Compound  Space group  Method  Splitting of the top two valence bands [eV]
RbSrCl3  Pnma, #62  r²SCAN+rVV10  0.00